DFT results

the decomposition of surface-bound Ru(C₂H₅) to surface-bound Ru(C₂H₄) and hydrogen adatom on Ru(101̄5) was studied in rev-vdW-DF2 (remark: the barrier may be too low, as DFT didn't follow the whole path), where its C-H distance in the transition state (breaking bond) equals 1.52 Å, its magnitude of the transition state's imaginary frequency (rigid slab) equals 825 cm-1, its net Bader charge on the adsorbate in the transition state equals 0.01 e and its zero-point correction to the forward barrier equals -0.07 eV.
the gas-phase reaction Mg(NHtBu)2 → Mg(NHtBu) + NHtBu was studied in a collision-limit estimate on r2SCAN-D4//PBE0-D3(BJ) (remark: not checked against measurements), where its log10 of an upper bound on the high-pressure rate constant in s⁻¹ (200 °C) equals -13.4, its log10 of an upper bound on the high-pressure rate constant in s⁻¹ (300 °C) equals -7.5 and its log10 of an upper bound on the high-pressure rate constant in s⁻¹ (400 °C) equals -3.4.
Within HSE06 on r2SCAN+rVV10 geometries, Hf₀.₅Zr₀.₅O₂ (polar orthorhombic Pca2₁) doped with La on 6.25% of the cation sublattice and charge-balanced by vacancies on 1.56% of O sites ((111) film at -1% biaxial strain, one quasi-random Hf15Zr15La2O63 cell, uniform polarization reversal with the polar and spacer layers swapping roles) is found to have a calculated band gap (at the transition state) of 5.4 eV.
Within r2SCAN-D4//ωB97X-D3(BJ), the gas-phase dissociative electron attachment e⁻ + InMe3(NCMe) → InMe2(NCMe)⁻ (as loosely held pieces) + CH3 (NCMe: acetonitrile) (remark: not checked against measurements) is found to have a thermochemical threshold energy at 0 K of 1.29 eV.
Within r²SCAN, a Ga atom (with a share of the trapped electrons; neighbours O at 1.87, 1.89 and 1.96 Å; nearest metal Ga at 2.38 Å; 2.82 Å from the defect) at interstitial H (charge -1; as a hydroxyl; nearest metals Ga at 2.4 Å, Ga at 2.4 Å, Ga at 2.8 Å, Ga at 3.0 Å and Ga at 3.3 Å) in amorphous Ga₂O₃ (a-Ga₂O₃) (remark: not checked against measurements; a learned potential made the glass; metals trap two of the electrons, and in HSE06 such forms are almost never as stable as charge +1; includes a lasting rearrangement of the glass; without the cell's charged background, about 0.2 eV higher per unit of positive charge; with the core hole its sign may differ) is found to have an initial-state Ga 1s binding-energy shift (relative to its element's mean in the defect-free film) of 0.05 eV and an initial-state Ga 1s binding-energy shift (relative to the same atom without the defect) of -0.06 eV.
the sublimation Al2(NHtBu)2Cl4(s) → Al2(NHtBu)2Cl4(g) (molecular crystal, space group P21/c, 2 formula units per primitive cell, hypothetical packing copied from the Ga analogue) was studied in r2SCAN-D4//rev-vdW-DF2 (remark: the same calculation in rev-vdW-DF2 missed its lab check on differences between like compounds), where its static sublimation energy (no vibrations) equals 105.5 kJ/mol, its sublimation enthalpy at 298 K equals 101.6 kJ/mol and its D4 dispersion part of the static sublimation energy equals 64.1 kJ/mol.
Within scalar-relativistic CCSD(T), a neutral Na atom interacting with a neutral Cd atom in vacuum (lowest electronic state found, relative to the separate atoms) (remark: not checked against measurements) is found to have an interaction energy (1.1 Å apart) of 62.22 eV, an interaction energy (1.2 Å apart) of 40.33 eV, an interaction energy (1.3 Å apart) of 26.67 eV, an interaction energy (1.4 Å apart) of 18.08 eV, an interaction energy (1.5 Å apart) of 12.50 eV and an interaction energy (1.6 Å apart) of 8.836 eV.
The point defect Coᵢ in 2H-molybdenum(IV) sulfide (P6₃/mmc, #194) was studied in HSE06 (remark: a lower state may be missing; less sure for a partly filled d or f shell; a charge may not be stable; this method missed its lab check), where its transition level above valence band (0/-1) equals 1.38 eV and its transition level below conduction band (0/-1) equals 0.07 eV.
Within r2SCAN+rVV10, the etch step (*Si)2Si(OH)2 + HF(g) → (*Si)SiF(OH)2 + *SiH (HF breaking the Si-Si back bond; once the site has reacted with 1 H2O) on Si(111) with every top Si atom bearing a single H (1.15 nm² cell) (remark: not checked against measurements) is found to have an adsorption energy before reaction (negative if bound) of -0.53 eV and a reaction energy (from the separated reactants to the product) of -1.22 eV.
Within HSE06 ΔSCF on r2SCAN+rVV10 geometries, a C atom (in C5HF6O2; bonded to O and 2 C; one of 2 alike) of reacted hexafluoroacetylacetone (enol) (split into C5HF6O2 (on Si) and H (on O)) on dried a-SiO₂ with strained, exposed Si atoms and 1.4 free OH groups per nm² (coverage 0.69 per nm²) (remark: its lab check passed, but had no case like this; one small patch, and a learned potential made the glass; the surface is metastable, as it has a lower form; other products may be lower) is found to have a core-level C 1s binding energy (from the vacuum level of the adsorbate-free surface, calibrated to one measured line) of 294.08 eV.
Within r2SCAN with half a core hole, an O atom (neighbours Zn at 1.93 Å (which has 4 O), Zn at 2.06 Å (4 O), Zn at 2.07 Å (4 O), In at 2.18 Å (5 O); 2.58 Å from the defect) at an O vacancy (charge +2; the missing O was bonded to 2 In and 2 Zn; nearest metals In at 2.2 Å, Zn at 2.3 Å, Zn at 2.4 Å, In at 2.5 Å and In at 3.4 Å) in amorphous mixed oxide of indium, gallium and zinc in the atomic proportions 4:2:3 (1 eV broadening, energy scale calibrated to ZnO's measured peak) (remark: not checked against measurements; a learned potential made the glass) is found to have a peak cross-section of the O K-edge absorption (1st of 3 peaks) of 1.04 Mb, a peak cross-section of the O K-edge absorption (2nd of 3 peaks) of 0.91 Mb and a peak cross-section of the O K-edge absorption (3rd of 3 peaks) of 0.85 Mb.
a free-standing (11-20) film of 10 cation layers cut from wurtzite (P63mc) ZnO (with 4 H2O taken up on each face per 29 Å² cell) was studied in r2SCAN on r2SCAN+rVV10 geometries (remark: not checked against measurements), where its energy relative to the bulk wurtzite (P63mc) phase and free H2O at 0 K equals -151.9 meV per cation.